Simulation summary

Compound  Space group  Theory  Remark  Formation energy [eV/atom]
Lu2ZrN2S2  P-6m2, no. 187  rSCAN  doubtful: it includes the strain energy of another functional's geometry  -1.76
RuIrNi  I4mm, no. 107  PBE  doubtful: it includes the strain energy of another functional's geometry  0.07
AgInSTe  R3m  LDA  doubtful: it includes the strain energy of another functional's geometry  -0.26
Co2NiAg2CuAl6  Pmm2, no. 25  MACE-MPA-0 (machine-learned potential)  -  -0.30
Hf2ZrTiSi4  Pm  SCAN  doubtful: it includes the strain energy of another functional's geometry  -0.82
ScInSi2O7  C2, no. 5  PBE  doubtful: it includes the strain energy of another functional's geometry  -2.71
KLaBiTaO6  P4mm, no. 99  MACE-MPA-0 (machine-learned potential)  -  -2.60
WReS2Se2  P3m1, no. 156  PBE+D3(BJ)  -  -0.49
GeSSe  P3m1  LDA  -  -0.24
K2TaNbO6  Fm-3m, no. 225  SevenNet-0+D3(BJ) (machine-learned potential)  -  -2.65
NaBiO2  P63/mmc, no. 194  PBE  -  -1.13
ordered Si0.5Ge0.5O2  P21, no. 4  SevenNet-0 (machine-learned potential)  -  -2.23